Calculated properties

Task: estimate the r²SCAN+rVV10 result for a free-standing ZrO2 slab (parent phase: tetragonal P42/nmc, orientation: (100), cation layers: 8) (3 O removed from each face of the 37 Å² slab cell with 2 F added for each one, indexed using cell edges of 3.6, 3.6 and 5.2 Å) (remark: not checked against measurements; it may have no barrier to the lower form; only metastable).
Answer: polar displacement of the cations relative to the anions in the film's middle (in-plane magnitude) 0.065 Å and polar displacement of the cations relative to the anions in the film's middle (out-of-plane magnitude) 0.026 Å

Q: What does r²SCAN+rVV10 give for a free-standing Hf0.5Zr0.5O2 slab (parent phase: tetragonal P42/nmc, orientation: (100), cation layers: 8) (5 H2O adsorbed on each side of the slab per 37 Å² cell, Hf and Zr on alternating planes, indexed to a 3.6 × 3.6 × 5.2 Å bulk cell) (remark: not checked against measurements)?
A: The polar displacement of the cations relative to the anions in the film's middle (in-plane magnitude) is 0.028 Å and the polar displacement of the cations relative to the anions in the film's middle (out-of-plane magnitude) is 0.004 Å.